{"formula": "amorphous In-Ga oxide (In:Ga = 3:1)", "case": "In atom (bonded to 5 O; 3.83 Å from the defect) at an O vacancy (charge +2; the missing O was bonded to 3 In and 1 Ga; nearest metals Ga at 2.0 Å, In at 2.3 Å, In at 2.7 Å, In at 2.8 Å and In at 3.1 Å)", "xc": "r²SCAN", "remark": "such values missed their lab check, which had only other elements; a learned potential made the glass", "indium-115 quadrupolar coupling C_Q [MHz]": -269, "electric field gradient asymmetry parameter": 0.66}
{"formula": "hydroxylated m-ZrO₂(1̄11) slab with 4.5 bridge-bonded OH per nm² of surface", "case": "surface Zr atom (bonded to 8 O; 1.9 Å below the adsorbate-free surface's top heavy atom) beside intact adsorbed Si(nPr)(OMe)3, 0.75 nm⁻² coverage", "xc": "HSE06 ΔSCF on r²SCAN+rVV10 geometries", "remark": "its lab check passed, but had no case like this; its calibration, in a metal, may not carry over; a bond of the surface opens; less sure for a transition metal in a compound", "Zr 3d5/2 core-level binding energy (CLBE, from the surface's pre-adsorption vacuum level, aligned to one measured peak) [eV]": 186.33}
{"formula": "interstitial C near the interface of SiO2 on the polar faces of 4H-SiC", "case": "6.1 Å into the 4H-SiC from interface 2, the C face, (000-1), of 4H-SiC against SiO2, bonded to 1 C + 2 Si at charge +2, bonded to 4 Si at charge -2", "xc": "HISS", "remark": "one site in one model; a lower state of another sort isn't counted; the defect moves or rebonds away from this site; its depth differs with its charge; the same calculation in HSE06 missed its lab check", "effective correlation energy U_eff at charge state -1 [eV]": 0.09}
{"formula": "monoclinic HfO2", "sg": "P21/c", "case": "C on O's site next to Ta on Hf's site, charge 0, spin 1/2, on the O site with 4 Hf at a mean 2.20 Å, about C1 symmetry, nucleus: O with 4 Hf at 2.14 to 2.23 Å, 2.75 Å from the atom with the most spin", "xc": "r²SCAN on HSE06 geometries", "remark": "this charge is never the stable one; in a test radical the isotropic part was over 25% off the all-electron value", "isotropic ¹⁷O HFCC [MHz]": -6.31, "anisotropic ¹⁷O hyperfine coupling constant b (A∥ = a + 2b) [MHz]": -3.41}
{"formula": "substitutional Ag at the Ti site 5.1 Å below the Si/Ti-terminated Ti₅Si₃(0001) surface", "xc": "rev-vdW-DF2", "remark": "this method missed its lab check on pure metals; not fully relaxed", "substitution energy of Ag for Ti relative to bulk Ag and bulk Ti [eV]": 1.82}
{"formula": "cubic cobalt aluminide", "sg": "Pm3̄m, cubic", "case": "interstitial Br diffusion, at the energy maximum along the 3D migration pathway, 2 Co and 3 Al around Br, host Al pushed off regular sites", "xc": "r²SCAN", "remark": "run without spin, though r2SCAN would give the crystal moments; rough, from a coarse k-mesh", "relaxation volume [Å3]": 33.0}
{"formula": "amorphous Ga-Zn oxide (Ga:Zn = 1:1)", "case": "O atom (neighbours Ga at 1.94 Å (which has 4 O), Zn at 2.01 Å (4 O), Zn at 2.04 Å (4 O), Ga at 2.14 Å (4 O); 2.61 Å from the defect) at an O vacancy (charge 0; the missing O was bonded to 3 Ga; nearest metals Ga at 1.6 Å, Ga at 1.7 Å, Ga at 2.4 Å, Zn at 3.0 Å and Zn at 3.4 Å), 1 eV broadening, energy scale calibrated to ZnO's measured peak", "xc": "LAK with a full core hole on r²SCAN geometries", "remark": "such values missed their lab check; a learned potential made the glass", "X-ray absorption onset E_onset at the O K edge (0.25 Mb criterion) [eV]": 532.24, "intensity-weighted mean energy of the O K-edge absorption (528–548 eV) [eV]": 538.65, "1st peak energy in O K-XANES (of 3 peaks) [eV]": 533.8, "O K-edge absorption peak energy (2nd of 3 peaks) [eV]": 538.3, "E_peak (O K-edge absorption, peak 3 of 3) [eV]": 543.2}
{"formula": "added silver atom in amorphous SiO₂ of normal density made by bond switching", "case": "+1 charge state, Fermi level at the middle of the gap, averaged over supercells using the most stable site in each", "xc": "DD-PBE0 on r²SCAN geometries", "remark": "not checked against measurements; the glass is a bond-switching model", "E_sol (ref. free Ag atom) [eV]": -1.59}